At the HSE level, the (11-20) surface of Sc2SeS (P63/mmc) (5.5 Å film) shows a density of states within about 0.4 eV of the Fermi level of 0.333 states/eV per atom.
At the HSEsol level, a neutral Si vacancy (site 1 of 5) in Zr2Ti6Si7Ge (Cm) (32-atom cell) shows a density of states within about 0.4 eV of the Fermi level of 0.389 states/eV per atom.
According to GGA-PBEsol, a Fe_Mn center in tetragonal CrMnPd6 (P4/mmm) (1 in 4) has a density of states within about 0.4 eV of the Fermi level of 1.128 states/eV per atom, a spin polarisation near the Fermi level of 35.81 %, a net spin moment of the cell of 26.77 μB and a largest spin moment on one atom of 3.908 μB.
At the r²SCAN+D3(BJ) level, a S_P center (site 4 of 4) in triclinic Zr7P4 (P-1) (1 in 16) shows a density of states within about 0.4 eV of the Fermi level of 0.596 states/eV per atom.